According to DFT-r2SCAN, Sn<sub>5</sub>Ge<sub>4</sub>Si<sub>3</sub> [#8] has an average DOS within approximately ±0.4 eV of the Fermi level of 0.117 states/eV per atom. At the DFT-r2SCAN level, Nb at the Mo position in Mo<sub>2</sub>RhCo [#123] (1 in 16) shows a lattice constant a of 3.786 angstrom, a lattice constant c of 3.818 angstrom, a mean distance between the dopant and its 12 nearest neighbours of 2.713 angstrom and a ΔV<sub>atom</sub>/V<sub>atom</sub> of 0.487 %.